crystal & space group & theory & result \\
\hline
Ba$_{4}$Y$_{3}$AgAl$_{4}$O$_{15}$ & P3m1 & DFT-HSE06 & calculated E$_{g}$ (direct) 4.58 eV \\
Mg$_{5}$CdS$_{6}$ & C2/m & DFT-HSE06 & calculated E$_{g}$ (direct) 3.07 eV; calculated energy gap including spin-orbit interaction 3.06 eV \\
CsAl$_{3}$SnSb$_{2}$ & Ama2 & DFT-r2SCAN & calculated E$_{g}$ (direct) 0.33 eV; calculated energy gap including spin-orbit interaction 0.00 eV \\
(SF$_{3}$)(BF$_{4}$) & R3m & DFT-HSE06 & calculated E$_{g}$ (direct) 7.87 eV \\